Calculated properties

Q: What does B3LYP-D4/C-PCM give for the second transition state in the aqueous cleavage of the Si-Si bond of SiHF2-SiH3 (a cluster model of silicon) by OH⁻ (3 further explicit waters, etchant at 1 mol/L, associative path; at this point: Si-Si breaks)?
A: The Si-Si distance (bond to the leaving group) is 3.040 Å and the magnitude of the imaginary frequency is 122 cm-1.